Calculated properties

ZrNiGa (P-62m), partner: Cu(001) / a learned potential, on a structure that it relaxed and DFT didn't / work of adhesion to Cu(001) by a learned potential, on a structure that it relaxed and DFT didn't 3.63 J/m²